Crystal & System & Functional & Remark & Result \\
\hline
Ir(100) with adsorbed CH3C & - & RPBE//rev-vdW-DF2 & the same calculation in rev-vdW-DF2 missed its lab check & formation energy (against CH4(g) and H2(g)) 1.32 eV \\
CH3N(CH)CH2 adsorbed on Al/Ru-terminated RuAl(110) & - & r2SCAN+rVV10//rev-vdW-DF2 & the same calculation in rev-vdW-DF2 missed its lab check; the slab's lower magnetic state isn't used & formation energy (against CH4(g), NH3(g) and H2(g)) 3.18 eV \\
Rh(100) with adsorbed CHCHCCHCHCHCCH & - & rev-vdW-DF2 & this method missed its lab check & formation energy (against CH4(g) and H2(g)) 6.04 eV \\
interstitial H near the interface of SiO2 on 4H-SiC(11-20) & 1.8 Å into the amorphous SiO2 from interface 1, bonded to 1 O at charge +1, bonded to 1 O at charge -1, Fermi level at the VBM of 4H-SiC, against H2 molecules & r²SCAN & one site in one model; its rebonding leaves an atom further out short of a bond; the defect moves or rebonds away from this site; its depth differs with its charge; not checked against measurements & formation energy (charge +1) -2.32 eV \\
O vacancy near the amorphous HfO2/amorphous In2O3 interface & 2.0 Å deep in a-HfO2 from interface 1, bonded to 3 Hf and 1 In, for EF at the valence band edge of a-In2O3 and O2 molecules as the reservoir & HISS & one site in one model; not checked against measurements & formation energy (charge 0) 4.93 eV \\
N-doped amorphous Ga-Zn-O (one N_O, Ga:Zn = 1:1) & site-averaged (n = 4), defect anion environment 1 Ga + 3 Zn, EF at the conduction band minimum, reference states ½N2 and ½O2 & HSE06 & a learned potential made the glass; not checked against measurements, and a related check on crystals missed & formation energy (charge -1) 3.52 eV \\
adsorbed SiH3 on Mo(321) with preadsorbed Br at 6.3 atoms/nm² & cell cross-section 1.11 nm^2 & r2SCAN+rVV10//rev-vdW-DF2 & the same calculation in rev-vdW-DF2 missed its lab check on clean surfaces; the layer rearranges into a higher form than its reference, and a lower one may exist & formation energy (against SiH4(g) and H2(g)) -1.84 eV; change in adsorption energy from the clean surface (positive if weaker) 0.90 eV \\
interstitial chlorine in amorphous indium zinc oxide (In:Zn = 1:2) & where at net charge -1 it sits as a chloride ion forming 2.33 Å, 2.51 Å and 2.66 Å Cl–Zn bonds, electron chemical potential at the CBM, referred to (1/2)Cl2 & r²SCAN & a learned potential made the glass; not checked against measurements; one site in one model; includes a lasting rearrangement of the glass & formation energy (charge -1) -0.99 eV \\
SiH2CH3 adsorbed on Si-terminated tetragonal MoSi2(112) precovered with 3.6 (Cp) per nm² & cell cross-section 1.65 nm^2 & rev-vdW-DF2 & this method missed its lab check on clean surfaces; the layer rearranges into a higher form than its reference, and a lower one may exist; the search may have missed a lower arrangement of the layer & formation energy (against CH4(g), SiH4(g) and H2(g)) 0.17 eV \\
SiH2CH3 adsorbed on Ru/Si-terminated CsCl-type RuSi(110) precovered with 8.2 CH3 per nm² & cell cross-section 0.97 nm^2 & optB88-vdW//rev-vdW-DF2 & the same calculation in rev-vdW-DF2 missed its lab check on clean surfaces; the surface itself rearranges; the layer rearranges into a higher form than its reference, and a lower one may exist & formation energy (against CH4(g), SiH4(g) and H2(g)) -0.11 eV; change in adsorption energy from the clean surface (positive if weaker) 0.93 eV \\
near-interface indium vacancy at the Al2O3/In0.5Ga0.5As(001) interface with cation termination & 3.3 Å into the In0.5Ga0.5As from interface 2, the lower cation-terminated (001) face of In0.5Ga0.5As against Al2O3, at a site bonded to 4 As, Fermi level at the VBM of In0.5Ga0.5As, against tetragonal In & HISS & one site in one model; includes a wider rearrangement of the stack; the defect moves or rebonds away from this site; a hybrid's energy for a metal is a doubtful reference; not checked against measurements & formation energy (charge 0) 2.94 eV; formation energy (charge -1) 2.96 eV \\
interstitial H near the interface of SiO2 on the polar faces of GaN & 4.8 Å into the GaN from interface 2, the N face, (000-1), of GaN against SiO2, bonded to 1 N at charge +1, bonded to 3 Ga at charge -1, Fermi level at the VBM of GaN, against H2 molecules & HSE06 & one site in one model; not checked against measurements & formation energy (charge +1) -0.69 eV; formation energy (charge 0) 3.00 eV; formation energy (charge -1) 4.98 eV \\